Calculated properties

Within r2SCAN, FeGa4Al (I4/mcm) is found to have a net magnetization of 0.28 μB per atom.
Co2MnSn (Fm-3m) was studied in r2SCAN, where its net magnetization equals 1.30 μB per atom. In the lab, Co2MnSn (Fm-3m) shows a saturation moment per atom of 1.27 μB.
C36 Laves phase TiCo<sub>2</sub> was studied in r2SCAN (remark: the magnetic order is undecided), where its net magnetization equals 0.67 μB per atom.
AuGa (Pnma) was studied in revTPSS, where its net magnetization equals 0.00 μB per atom.
lead aluminate (PbAl<sub>2</sub>O<sub>4</sub>) (Ama2) was studied in r2SCAN, where its net magnetization equals 0.00 μB per atom.
AlTi<sub>2</sub>O<sub>5</sub> (Cmc2<sub>1</sub>) was studied in r2SCAN+U, where its net magnetization equals 0.00 μB per atom.
V<sub>4</sub>GaC<sub>3</sub> (P6<sub>3</sub>/mmc) was studied in r2SCAN, where its net magnetization equals 0.00 μB per atom.
DyV<sub>2</sub>Ga<sub>4</sub> (I4/mmm) was studied in r2SCAN (remark: 4f moments left out), where its net magnetization equals 0.00 μB per atom.
Within r2SCAN, Mn<sub>2</sub>FeTaO<sub>6</sub> (Pc) (remark: the magnetic order is undecided) is found to have a net magnetization of 0.00 μB per atom.
Within PBEsol, Ti<sub>3</sub>NbAl<sub>2</sub> (P-3m1) is found to have a net magnetization of 0.00 μB per atom.
Within HSE06, Zn<sub>2</sub>GeS<sub>4</sub> (I-42m) is found to have a net magnetization of 0.00 μB per atom.
Within r2SCAN+U, pyrochlore Lu<sub>2</sub>V<sub>2</sub>O<sub>7</sub> is found to have a net magnetization of 0.18 μB per atom. Measurements on it find a saturation moment per atom of 0.169 μB (pyrochlore, 4.2 K).
CaAu (Cmcm) was studied in r2SCAN, where its net magnetization equals 0.00 μB per atom.
Li6RhIn (Amm2) was studied in r2SCAN, where its net magnetization equals 0.00 μB per atom.
Hf<sub>2</sub>Co<sub>17</sub> (R-3m) was studied in r2SCAN, where its net magnetization equals 1.45 μB per atom.
Within r2SCAN, Zr4TaAl3 (I4/mcm) is found to have a net magnetization of 0.00 μB per atom.
BaNi<sub>4</sub>O<sub>8</sub> (R-3m) was studied in HSE06, where its net magnetization equals 0.00 μB per atom.
CuSbS (Pnma) was studied in HSE06, where its net magnetization equals 0.00 μB per atom.
YTi<sub>4</sub>N<sub>6</sub> (Cmcm) was studied in r2SCAN, where its net magnetization equals 0.00 μB per atom.
Cs<sub>2</sub>KMnF<sub>6</sub> (I4/mmm) was studied in r2SCAN+U (remark: the magnetic order is undecided), where its net magnetization equals 0.40 μB per atom.
Within r2SCAN+rVV10, CsGa<sub>2</sub> (P2<sub>1</sub>/m) is found to have a net magnetization of 0.00 μB per atom.
CaLaCr<sub>2</sub>O<sub>6</sub> (Pmn2<sub>1</sub>) was studied in r2SCAN+rVV10, where its net magnetization equals 0.00 μB per atom.
Within r2SCAN, WTc<sub>2</sub>Si (Fm-3m) is found to have a net magnetization of 0.00 μB per atom.
MgTi<sub>4</sub>N<sub>5</sub> (C2/m) was studied in r2SCAN, where its net magnetization equals 0.00 μB per atom.
Within r2SCAN, FeCo<sub>10</sub>B<sub>3</sub> (Cmc2<sub>1</sub>) is found to have a net magnetization of 1.26 μB per atom.
RbV<sub>5</sub>Se<sub>8</sub> (C2/m) was studied in r2SCAN+rVV10 (remark: the magnetic order is undecided), where its net magnetization equals 0.14 μB per atom.
Within r2SCAN, Cu2ZnSiSe2S2 (C2) is found to have a net magnetization of 0.00 μB per atom.
Ba2AgO3 (Immm) was studied in r2SCANh, where its net magnetization equals 0.00 μB per atom.
Ni3Pd5 (P4/mmm) was studied in r2SCAN, where its net magnetization equals 0.55 μB per atom.
Sc<sub>2</sub>NS (P6<sub>3</sub>/mmc) was studied in r2SCAN, where its net magnetization equals 0.00 μB per atom.
Within r2SCAN, Sc<sub>7</sub>Mn<sub>6</sub>Ge<sub>8</sub> (I4/mmm) is found to have a net magnetization of 0.01 μB per atom.
Within r2SCAN, Sc<sub>5</sub>PS<sub>4</sub> (Immm) is found to have a net magnetization of 0.00 μB per atom.